At the GFN1-xTB (tight binding) level, B3N2P (I-4m2, #119) (ε_biax = +1% in the (100) plane) shows a strain energy per atom of 3.305 meV per atom and a direction-averaged in-plane stress σip (positive for tension) of 6.686 GPa.
At the PBE level, C (Fd-3m, #227) (uniaxial strain ∥ [001]: -0.8%) shows a strain energy per atom of 1.181 meV per atom and an axial stress under uniaxial loading (tensile positive) of -8.287 GPa.
At the PET-OMAD-S (machine-learned potential) level, rutile GeO2 (ε_biax = +4.5% in the (100) plane) shows a strain energy per atom of 44.76 meV per atom and a direction-averaged in-plane stress σip (positive for tension) of 16.37 GPa.
At the PBEsol level, hcp Zn (P63/mmc) (+3% biaxial strain in the (11-20) plane) (remark: doubtful) shows a strain energy per atom of 14.02 meV per atom.
At the PET-MAD-S 1.6 (machine-learned potential) level, anatase (TiO2) ((110) plane strained biaxially by +4.5%, remaining dimensions unchanged) shows a strain energy per atom of 50.63 meV per atom and a direction-averaged in-plane stress σip (positive for tension) of 14.77 GPa.
According to PBE+D3(BJ), B3 ZnO (uniaxial strain ∥ [001]: -1%) has a strain energy per atom of 0.249 meV per atom and an axial stress under uniaxial loading (tensile positive) of -0.658 GPa.
At the PBE+D3(BJ) level, zinc-blende ZnS (F-43m, #216) (uniaxial strain ∥ [111]: -0.8%) shows a strain energy per atom of 0.467 meV per atom and an axial stress under uniaxial loading (tensile positive) of -0.840 GPa.
At the PBE level, B3 BeS (uniaxial strain ∥ [111]: -1.5%) shows a strain energy per atom of 2.126 meV per atom and an axial stress under uniaxial loading (tensile positive) of -2.905 GPa.